Simulation summary

* α-Al2O3 (R-3c, rhombohedral), Ga–O complex (Ga(Al)–O(i)), charge +1, spin 1/2, about C1 symmetry, nucleus: Al with 6 O at 1.80 to 2.03 Å, 2.77 Å from the atom with the most spin: r²SCAN on HSE06 geometries (remark: the isotropic part lacks core polarization) ²⁷Al Fermi contact coupling A_iso 1.05 MHz, b(²⁷Al) = (A_∥ − A_iso)/2 1.17 MHz
* wurtzite AlN, Ca–Mg complex (CaAl–MgAl), charge -1, spin 1/2, about Cs symmetry, nucleus: Al with 4 N at 1.87 to 1.90 Å, 4.5 Å from the atom with the most spin, mean of 2 alike: PBEsol on HSE06 geometries (remark: rough, as it's sensitive to the k-mesh; the isotropic part lacks core polarization) ²⁷Al Fermi contact coupling A_iso 0.92 MHz, b(²⁷Al) = (A_∥ − A_iso)/2 1.63 MHz
* ZrHfO4 (Pc, monoclinic), Al–Al complex (AlHf–AlZr), polar orthorhombic phase, Hf and Zr in alternate (001) planes, charge -1, spin 1/2, about C1 symmetry, nucleus: Al with 6 O at 1.90 to 2.16 Å, part of the defect, 4.28 Å from the atom with the most spin: DD-PBE0 on HSE06 geometries (remark: this charge is never the stable one; the isotropic part lacks core polarization) ²⁷Al Fermi contact coupling A_iso -0.12 MHz, b(²⁷Al) = (A_∥ − A_iso)/2 0.22 MHz
* rutile GeO2, Al–Al complex (AlGe–AlGe), charge -1, spin 1/2, about Cs symmetry, nucleus: Al with 6 O at 1.84 to 2.01 Å, part of the defect, 2.01 Å from the atom with the most spin: PBEsol on HSE06 geometries (remark: the isotropic part lacks core polarization) ²⁷Al Fermi contact coupling A_iso -10.1 MHz, b(²⁷Al) = (A_∥ − A_iso)/2 0.38 MHz
* α-quartz SiO2 (P3221), Al on Si's site next to interstitial Li, charge +1, spin 1/2, about C1 symmetry, nucleus: Al with 4 O at 1.67 to 1.82 Å and 1 Li at 2.58 Å, part of the defect, 1.82 Å from the atom with the most spin: r²SCAN on HSE06 geometries (remark: HSE06, which gave the structure, may spread the hole too far; the isotropic part lacks core polarization) ²⁷Al Fermi contact coupling A_iso -22.1 MHz, b(²⁷Al) = (A_∥ − A_iso)/2 0.85 MHz